Lu3Sb5O12 (I-43m) by r²SCAN → net magnetization 0.00 μB per atom
antiperovskite Co3SnC by OFR2 → net magnetization 0.45 μB per atom
rhombohedral Mg3In2S6 (R3) by HSE06 → net magnetization 0.00 μB per atom
cubic ScZr3N4 (Pm-3m) by r²SCAN → net magnetization 0.00 μB per atom
hexagonal YAl3Ge3 (P6_3mc) by r²SCAN → net magnetization 0.00 μB per atom
defect chalcopyrite MnGa2Se4 by r²SCAN+rVV10 → net magnetization 0.00 μB per atom
monoclinic Zn2WO4(SeO3) (P2_1) by HSE06 → net magnetization 0.00 μB per atom
HfTaN (P3m1) by PBEsol → net magnetization 0.00 μB per atom